Computed values

BLYP run on CoB (Pnma), (100) surface, 12.9 Å film (remark: doubtful) finished: density of states within about 0.2 eV of the Fermi level = 0.526 states/eV per atom
LDA run on tetragonal RhPt (P4/mmm, tetragonal) finished: density of states within about 0.2 eV of the Fermi level = 1.732 states/eV per atom
PBEsol run on rhombohedral TiCrC₂ (R3̄m, rhombohedral) finished: density of states within about 0.2 eV of the Fermi level = 0.472 states/eV per atom, mean Fermi velocity = 2.913 10⁵ m/s
PBEsol run on orthorhombic Ru₂PAs (010) (Pmn2₁, orthorhombic), 5.6 Å film finished: density of states within about 0.2 eV of the Fermi level = 1.142 states/eV per atom